Cu2CdGeTe4 (I-42m) by r2SCAN → density 5.96 g/cm³, energy above competing phases 12 meV/atom, cohesive energy 2.96 eV/atom; vs experiment: density = 6.05 g/cm³ (tetragonal)
Y₂Te₂Se (R3̄m, rhombohedral) by HSE06 → theoretical band gap 1.41 eV
NbW7 (Im-3m), (211) surface by r2SCAN → surface energy 3.64 J/m2
orthorhombic perovskite HoGaO₃, (100) face by r2SCAN (remark: 4f levels left out) → ionization energy 6.49 eV
AgAlTe₂ (silver aluminum telluride) (I4̄2d, tetragonal), neutral silver vacancy defect (VAg) by r²SCAN with the RPA's correction → energy of a vacancy of Ag with the RPA's correction 0.96 eV
AgInTeSe (I2₁2₁2₁, orthorhombic) by r²SCAN+rVV10 → volume 30.5 Å³/atom
Ho3GaTe2 (Immm) by r²SCAN+rVV10 → shear modulus 38 GPa, Young's modulus 96 GPa
ZnIn₂SnO₆ (Ibca, orthorhombic) by HSE06 → theoretical band gap 2.64 eV
CuSbSe (Pmn2₁, orthorhombic) by r2SCAN → energy of formation -0.10 eV/atom
Sn₃Mo₁₅Se₁₉ (P2₁/m, monoclinic) by r2SCAN → energy of formation -0.56 eV/atom
Ti5CuSn3 (P63/mcm) by PBEsol → net moment 0.00 μB/atom
TiTa₈W₂ (C2/m, monoclinic) by PBEsol → volume 17.1 Å³/atom
Ca₃InP₃ (Pnma, orthorhombic) by r2SCAN → density 3.23 g/cm³, energy above competing phases -15 meV/atom, cohesive energy 3.86 eV/atom; vs experiment: density = 3.25 g/cm³ (orthorhombic, X-ray density)
tetradymite-type Bi2Te2Se (R-3m) by optB86b-vdW → density 7.62 g/cm³, energy above competing phases -11 meV/atom; vs experiment: density = 7.5 g/cm³ (kawazulite)
NbRhSn (F4̄3m, cubic) by r²SCAN+rVV10 → energy of formation -0.58 eV/atom
CuBe₃S₄ (I4̄2m, tetragonal) by r2SCAN → volume 15.2 Å³/atom
ScNi2 (Fd-3m), (311) surface, no spin by r2SCAN → work function 3.91 eV
Ba₃Ir₂O₉ (R3̄c, rhombohedral) by r2SCAN → theoretical least direct gap 1.14 eV, theoretical band gap with spin-orbit coupling 0.93 eV
Ta₃W (Immm, orthorhombic), nitrogen interstitial defect (Nᵢ) by revTPSS → binding energy of one added N atom 2.10 eV, volume that one added N atom takes up 6.7 Å³, change of the cell's net moment with one N atom added 0.00 μB
Ni(ClO₄)₂ (nickel perchlorate) (R3̄, rhombohedral), scheme: MBD-FI, parts: layers by HSE06+MBD-FI (on r²SCAN+U+rVV10's structures) → exfoliation energy in HSE06+MBD-FI 5.4 meV/Å²
InGa₇Se₂₀ (Cm, monoclinic) by rev-vdW-DF2 → net moment 0.00 μB/atom
Gd2Hf2O7 (Fd-3m) by r2SCAN → density 8.90 g/cm³, energy above competing phases -1 meV/atom, cohesive energy 7.49 eV/atom
ThPt₂Si₂ (P4/nmm, tetragonal) by r2SCAN → energy of the cheapest swap of two unlike atoms 1.67 eV
CuCd₂AlTe₄ (I4̄2m, tetragonal) by an optimally tuned hybrid (PBE-based) → tuned share of exact exchange at short range 34.8 %, spread of the Wannier function that it's tuned on 3.40 Å²
Ba₃Ti₂O₇ (Fmm2, orthorhombic) by HSE06 → theoretical least direct gap 4.06 eV, theoretical band gap with spin-orbit coupling 3.89 eV
Y₃Se₂ (Pnma, orthorhombic), (201) face by r2SCAN → surface energy 0.79 J/m2
In₂WO₆ (P321, trigonal) by r2SCAN → density 7.66 g/cm³, cohesive energy 5.36 eV/atom
Sc₂Al (P6₃/mmc, hexagonal), (0001) face by r2SCAN → surface energy 1.50 J/m2
Ho3Co2Ge4 (C2/m) by r2SCAN → density 9.05 g/cm³, energy above competing phases 8 meV/atom, states at Fermi level 0.46 per eV per atom
KPd₄Sn₂ (I4/mcm, tetragonal), (110) face by RPBE → adsorption energy of C by RPBE 3.69 eV
pseudobrookite cobalt dititanate by r²SCAN+U+rVV10 → net moment 0.00 μB/atom
Hf₅MnSb₂ (I4/mcm, tetragonal) by r2SCAN (remark: the magnetic order is undecided) → largest atomic moment 2.62 μB, magnetisation 0.13 T, size of the spin polarisation at Fermi level 29 %, lead of parallel spins over the best other order 2 meV per magnetic atom